{"formula": "ilmenite-type manganese metastannate", "xc": "r2SCAN", "magnetic moment [μ_B/atom]": 0.00}
{"formula": "Sn7WO16 (tin tungsten oxide)", "sg": "Immm", "xc": "PBEsol", "remark": "the magnetic order is undecided", "magnetic moment [μ_B/atom]": 0.03}
{"formula": "YTi7Nb8C16", "sg": "P-1", "xc": "PBEsol", "magnetic moment [μ_B/atom]": 0.00}
{"formula": "Au3Ba8O16RhSr2", "sg": "Pmm2", "xc": "r2SCAN", "remark": "the magnetic order is undecided", "magnetic moment [μ_B/atom]": 0.07}
{"formula": "TlDyS2 (thallium dysprosium sulfide)", "sg": "R-3m", "xc": "r2SCAN+rVV10", "remark": "4f moments left out", "magnetic moment [μ_B/atom]": 0.00}
{"formula": "As4S3Te3", "sg": "Pmc21", "xc": "r2SCAN+rVV10", "magnetic moment [μ_B/atom]": 0.00}
{"formula": "K8Li8Pb7TaF48", "sg": "C2", "xc": "PBE0", "remark": "the magnetic order is undecided", "magnetic moment [μ_B/atom]": 0.01}
{"formula": "O6Si2Sn", "sg": "C2/c", "xc": "r2SCAN", "magnetic moment [μ_B/atom]": 0.00}
{"formula": "Zr5Pb3Ge (zirconium lead germanide)", "sg": "P63/mcm", "xc": "r2SCAN", "magnetic moment [μ_B/atom]": 0.00}
{"formula": "vanadium antimonate", "sg": "Pbcn", "xc": "r2SCAN", "magnetic moment [μ_B/atom]": 0.00}
{"formula": "Eu11Zn6Sb12 (europium zinc antimonide)", "sg": "C2/m", "xc": "r2SCAN+rVV10", "remark": "the magnetic order is undecided", "magnetic moment [μ_B/atom]": 2.65}
{"formula": "Y3In", "sg": "P63/mmc", "xc": "r2SCAN", "magnetic moment [μ_B/atom]": 0.45}
{"formula": "Ag2GeMgTe4", "sg": "I-42m", "xc": "HSE06+D3", "magnetic moment [μ_B/atom]": 0.00}
{"formula": "Gd2AuGe", "sg": "Amm2", "xc": "r2SCAN", "magnetic moment [μ_B/atom]": 3.67}
{"formula": "AsCuGa2Te2", "sg": "Cm", "xc": "r2SCAN+rVV10", "magnetic moment [μ_B/atom]": 0.00}
{"formula": "Ru2S3Se", "sg": "P21", "xc": "r2SCAN+rVV10", "magnetic moment [μ_B/atom]": 0.00}
{"formula": "Nb5S8 (niobium sulfide)", "sg": "P312", "xc": "r2SCAN", "remark": "the magnetic order is undecided", "magnetic moment [μ_B/atom]": 0.03}
{"formula": "CaPd2Si2 (calcium palladium silicide)", "sg": "I4/mmm", "xc": "r2SCANh", "magnetic moment [μ_B/atom]": 0.00}
{"formula": "Ba6La2Ga4O15 (barium lanthanum gallium oxide)", "sg": "Cc", "xc": "r2SCAN", "magnetic moment [μ_B/atom]": 0.00}
{"formula": "TiSn2O6 (titanium tin oxide)", "sg": "P42/mnm", "xc": "r2SCAN+U", "magnetic moment [μ_B/atom]": 0.00}
{"formula": "In2NOTi4", "sg": "P-3m1", "xc": "r2SCAN", "magnetic moment [μ_B/atom]": 0.00}
{"formula": "Y24Al7RuO48 (yttrium aluminum ruthenium oxide)", "sg": "Cm", "xc": "r2SCAN", "remark": "the magnetic order is undecided", "magnetic moment [μ_B/atom]": 0.06}
{"formula": "AgCuZnSiTe4", "sg": "I-4", "xc": "r2SCAN+rVV10", "magnetic moment [μ_B/atom]": 0.00}
{"formula": "Sc-Zr-Mn-Ni compound ScZrMnNi3", "sg": "R3m", "xc": "r2SCAN", "magnetic moment [μ_B/atom]": 0.51}